{"formula": "L12 PdCu₃", "sg": "Pm3̄m, cubic", "case": "-0.75% [110] uniaxial strain", "xc": "DFT (PBEsol)", "remark": "doubtful: the k-mesh, or the interpolation on it, may be too coarse", "density of states within about 0.2 eV of the Fermi level [states/eV per atom]": 0.380, "mean Fermi velocity [10⁵ m/s]": 6.914}
{"formula": "VTaGe", "sg": "I4/mmm, tetragonal", "xc": "SCAN+rVV10", "density of states within about 0.2 eV of the Fermi level [states/eV per atom]": 0.760}
{"formula": "Zr₄C₂TeSe", "sg": "P6̄m2, hexagonal", "xc": "rVV10", "density of states within about 0.2 eV of the Fermi level [states/eV per atom]": 0.228}
{"formula": "HfZr₄N₅", "sg": "I4/mmm, tetragonal", "case": "ε_biax = -1.2% in the (001) plane", "xc": "DFT (PBEsol)", "density of states within about 0.2 eV of the Fermi level [states/eV per atom]": 0.311, "energy relative to the unstrained cell [meV/atom]": 7.197, "mean in-plane stress, positive in tension [GPa]": -8.562}
{"formula": "hcp elemental ruthenium", "sg": "P6₃/mmc, hexagonal", "case": "+1.5% [112̄0] uniaxial strain", "xc": "DFT (PBEsol)", "density of states within about 0.2 eV of the Fermi level [states/eV per atom]": 0.797, "mean Fermi velocity [10⁵ m/s]": 6.527, "energy relative to the unstrained cell [meV/atom]": 4.728, "uniaxial stress, positive in tension [GPa]": 7.656}
{"formula": "Co₂Ag₃Al₃", "sg": "P4/mmm, tetragonal", "xc": "DFT (PBEsol)", "density of states within about 0.2 eV of the Fermi level [states/eV per atom]": 0.481, "spin polarisation near the Fermi level [%]": 1.63, "largest spin moment on one atom [μB]": 0.495, "magnetocrystalline anisotropy (positive for an easy axis) [meV/atom]": -0.005, "magnetocrystalline anisotropy per volume (positive for an easy axis) [MJ/m³]": -0.054, "orbital moment of the most magnetic element [μB]": 0.025}
{"formula": "Co₂AgCuAl₆", "sg": "P3m1, trigonal", "case": "under 3 GPa pressure", "xc": "SCAN", "density of states within about 0.2 eV of the Fermi level [states/eV per atom]": 0.334}
{"formula": "Pd₃IrGe₄", "sg": "C2/m, monoclinic", "xc": "AM05", "density of states within about 0.2 eV of the Fermi level [states/eV per atom]": 0.321}